First-principles data

Compound	Symmetry	Case	Functional	Remark	Result
gaseous Si2H5Cl	-	name: chlorodisilane	binary-encounter-Bethe (BEB) theory on Hartree-Fock orbitals with an ωB97M-V threshold	-	peak total electron-impact ionization cross section 11.2 Å²
rock salt AlN with Mg on 2.08% of the cation sites and O on 2.08% of the anion sites	-	stress-free, one quasi-random Al47MgN47O cell	LDA	the same calculation in HSE06 missed its lab check	theoretical band gap (counting any defect levels) 4.6 eV
zinc-blende gallium(III) arsenide	-	Ag_Ga center, -2 charge state, 1 × 10²⁰ defects per cm³, at 300 K within the relaxation time approximation, excluding scattering by free carriers	r2SCAN + T-matrix and Boltzmann transport	this method missed its lab check on dopants that give free carriers; the defect's scattering is probably a little low	phonon frequency (below which 50% of the heat is carried) 1.7 THz; phonon mean free path (below which 50% of the heat is carried) 120 nm
LaAuSb	P63/mmc	r2SCAN structure	r2SCAN + Boltzmann transport with a constant mean free path	not checked against measurements; without dispersion, so weakly bound layers or chains may lie too far apart; its Fermi surface is small, so slight doping could change this greatly	transverse orbital magnetoresistance Δρ/ρ (averaged over three axes, with field times mean free path at 100 T nm) 14 %; transverse orbital magnetoresistance Δρ/ρ (averaged over three axes, with field times mean free path at 1000 T nm) 330 %; longitudinal orbital magnetoresistance Δρ/ρ (averaged over three axes, with field times mean free path at 100 T nm) 4.5 %; longitudinal orbital magnetoresistance Δρ/ρ (averaged over three axes, with field times mean free path at 1000 T nm) 25 %
gas-phase dissociative ionization e⁻ + SnEt4 → SnEt3⁺ + C2H5 + 2 e⁻	-	-	r2SCAN-D4//ωB97X-D3(BJ)	not checked against measurements	thermochemical threshold energy at 0 K 8.61 eV
a 4-atom Mo cluster on monolayer MoSe2	-	unreacted with the surface	GGA-PBEsol	the same calculation in r2SCAN+rVV10 missed its lab check; rests on an intact structure that is metastable against reacting with the surface	energy of the heaped or upright form less the flat-lying form -0.86 eV
an isolated pair of neutral Sr and Cd atoms	-	lowest electronic state found, classical scattering by the repulsive part of the potential, by centre-of-mass energy	scalar-relativistic PBE0	not checked against measurements	momentum-transfer cross section (at 100 eV) 5.05 Å²; momentum-transfer cross section (at 300 eV) 3.15 Å²; momentum-transfer cross section (at 1000 eV) 1.79 Å²; momentum-transfer cross section (at 3000 eV) 0.940 Å²
otherwise hydrogen-covered silicon (001)-(2×1) surface	-	reaction NH3(g) → NH2* + H* (dissociative adsorption; NH2 goes to the Si atom and H to the Ge atom) at the two atoms of one dimer (bare Si and bare Ge), 2.36 nm² simulation cell	transition-state theory on r2SCAN+rVV10	this method missed its lab check on barriers	log10 of the rate of crossing the barrier in s⁻¹ (from the gas at 1 Torr, per free site, 800 °C) 4.9; log10 of the rate of crossing the barrier in s⁻¹ (from the gas at 1 Torr, per free site, 1000 °C) 4.5; log10 of the rate constant of crossing the barrier in s⁻¹ (from the adsorbed state, 400 °C) 6.8; log10 of the rate constant of crossing the barrier in s⁻¹ (from the adsorbed state, 600 °C) 8.2; log10 of the rate constant of crossing the barrier in s⁻¹ (from the adsorbed state, 800 °C) 9.1; log10 of the rate constant of crossing the barrier in s⁻¹ (from the adsorbed state, 1000 °C) 9.7
clean CoSi₂(111) surface with Si–Co–Si trilayer termination	-	In atom (bonded to 3 Cl, and to Co and Si of the surface) of intact adsorbed InCl3, coverage = 0.91/nm2	r2SCAN+rVV10	at best metastable, as a reacted form is lower	shortest bond length In-Cl 2.31 Å; longest bond length In-Cl 2.70 Å; bond length In-Co (to the surface) 2.51 Å; bond length In-Si (to the surface) 2.80 Å; height above the adsorbate-free surface's top heavy atom 2.0 Å
the gas-phase dissociative ionization e⁻ + PhCN → Ph⁺ + CN + 2 e⁻	-	parent molecule: benzonitrile	PBE0-D3(BJ)//ωB97X-D3(BJ)	-	thermochemical threshold energy at 0 K 14.14 eV
native oxide of molybdenum, modeled as amorphous MoO₃ with 4.1 OH per nm²	-	full inhibitor layer of trimethoxy(propyl)silane (bound by Si(nPr)(OMe)3 → SiC5H13O2* + CH3O*), in-plane cell area 1.46 nm², areal density of 1.4 molecules/nm²	ωB97M-V//r2SCAN+rVV10	r2SCAN+rVV10 missed its lab check on layers' densities and losses; not fully relaxed; one patch of a glass that a learned potential made; the reference surface relaxed to a lower form	mean reaction energy per molecule -1.09 eV; reaction energy of putting back the most weakly held molecule -1.39 eV
beta-Ga2O3	C2/m	Li on Ga's site next to N on O's site, in its lowest form at each charge	HSE	not checked against measurements	change in formation energy at a hydrostatic volume change of -1.5% (charge +3, Fermi level at the valence band top) 143 meV; change in formation energy at a hydrostatic volume change of +1.5% (charge +3, Fermi level at the valence band top) -158 meV; change in formation energy at -2% biaxial strain in the (001) plane (charge +3, Fermi level at the valence band top) 261 meV; change in formation energy at +2% biaxial strain in the (001) plane (charge +3, Fermi level at the valence band top) -151 meV; change in formation energy at -1% strain under uniaxial stress along [100] (charge +3, Fermi level at the valence band top) 46 meV; change in formation energy at +1% strain under uniaxial stress along [100] (charge +3, Fermi level at the valence band top) -51 meV
low-density a-InGaZnO₄ model with ρ = 4.75 g·cm⁻³	-	O atom (bonded to 1 In, 1 Ga and 1 Zn; 2.86 Å from the defect) at interstitial H (charge +1; as a hydroxyl; nearest metals Ga at 2.4 Å, In at 2.7 Å, Zn at 2.9 Å, In at 2.9 Å and Zn at 3.2 Å)	LAK on r2SCAN geometries	such values missed their lab check; a learned potential made the glass	quadrupole coupling C_Q of ¹⁷O 4.73 MHz
the gas-phase reaction LaCl2(NMe2) → LaCl2 + NMe2	-	-	a collision-limit estimate on CCSD(T)//PBE0-D3(BJ)	not checked against measurements	log10 of an upper bound on the high-pressure rate constant in s⁻¹ (200 °C) -21.6; log10 of an upper bound on the high-pressure rate constant in s⁻¹ (300 °C) -14.5; log10 of an upper bound on the high-pressure rate constant in s⁻¹ (400 °C) -9.5
tetragonal molybdenum disilicide	I4/mmm	migration of a lattice Si atom into a neighboring V_Si site, 2.58 Å hop along (0, 0, 0.33) in fractional coordinates	PBEsol + a wind-force scattering model	the same calculation in r2SCAN missed its lab check; the scattering model may not suit this case; may be far off, as the crystal has few carriers; its sign is often wrong in transition metals	electron-wind coefficient K, the wind's effective charge times the resistivity (negative if pushed along the electron flow) (current along the jump) 28 μΩ cm
gas-phase cleavage of Mo(OH)₄⁺ into Mo(OH)₃ and OH with charge retention on OH	-	-	ωB97M-V//ωB97X-D3(BJ)	not checked against measurements	dissociation energy at 0 K 9.43 eV
WO3	P21/c	Ru on W's site	HSE	-	highest stable charge 2 e
amorphous In2O3	-	O atom (bonded to 4 In at 2.10 to 2.30 Å), defect-free, quenched sample 4	r²SCAN	such values missed their lab check; a learned potential made the glass	quadrupole coupling C_Q of ¹⁷O 2.16 MHz; field-gradient asymmetry η 0.22
RhAl	Pm-3m	Ti on Rh's site	r²SCAN	not checked against measurements; it's magnetic in only some functionals	formation energy relative to that of Ti's most stable site (extreme Rh-rich limit, where a native defect costs no energy) 3.64 eV; formation energy relative to that of Ti's most stable site (extreme Al-rich limit, where a native defect costs no energy) 0.37 eV; formation energy relative to that of Ti's most stable site (chemical potentials midway between their two extremes) 2.00 eV
the reaction Ta(HF)NF2* → TaNF2* + HF* on N-terminated ε-TaN(10-11)	-	-	harmonic transition-state theory on rev-vdW-DF2	this method missed its lab check on barriers; freeing the products takes more than this barrier; a reactant or product has no intact minimum; further bonds break past the saddle	log10 of the forward rate constant in s⁻¹ (200 °C) 11.9; log10 of the forward rate constant in s⁻¹ (300 °C) 12.1; log10 of the forward rate constant in s⁻¹ (400 °C) 12.2
W3NiB3	Cmcm	r2SCAN structure, axes a < b < c	r2SCAN+SOC	-	product ρλ of resistivity and mean free path (constant mean free path, along a) 16.4 ×10⁻¹⁶ Ω m²; product ρλ of resistivity and mean free path (constant mean free path, along b) 14.1 ×10⁻¹⁶ Ω m²; product ρλ of resistivity and mean free path (constant mean free path, along c) 17.5 ×10⁻¹⁶ Ω m²; product ρλ of resistivity and mean free path (constant mean free path, from the conductivity's mean over directions) 15.9 ×10⁻¹⁶ Ω m²
CH₃CH₂CH₃ on Si-terminated RhSi(011) (MnP prototype, axes b < a < c)	-	-	detailed balance with unit sticking on r2SCAN+rVV10//rev-vdW-DF2	the same calculation in rev-vdW-DF2 missed its lab check on binding energies	log10 of the desorption rate constant in s⁻¹ (200 °C) 11.1; log10 of the desorption rate constant in s⁻¹ (300 °C) 11.7; log10 of the desorption rate constant in s⁻¹ (400 °C) 12.1
conversion of H₂O and Si(GeH₃)₃(OSiH₃) to Si(OH)(GeH₃)₂(OSiH₃) and GeH₄ in an aqueous medium	-	purely implicit solvation in pure water, undissociated molecules at 1 M	ωB97M-V/C-PCM//B3LYP-D4	checked against only a few measurements	Gibbs energy of reaction at 25 °C -90.4 kJ/mol
fluorinated monoclinic ZrO2(-111), with 18.0 F per nm²	-	ligand transfer F* + Si(CH3)4 → CH3* + SiF(CH3)3, which hands CH3 to a top Zr atom (originally bonded to 5 F and 3 O), 1.33 nm² cell	ωB97M-V//r2SCAN+rVV10	r2SCAN+rVV10 missed its lab check on barriers; a higher saddle may lie on the way; a lower path may exist; other bonds change too; the product has a lower form; the starting site has a lower form; the surface is metastable, as it has a lower form	overall barrier (largest rise from any state to a later one, desorption included) 1.78 eV